Computed values

- LiAlSnPbO6 in R3: DFT (LDA) (remark: doubtful: it includes the strain energy of another functional's geometry) energy of mixing from LiAlPb2O6 and LiAlSn2O6 in the R3 structure -2.017 meV/atom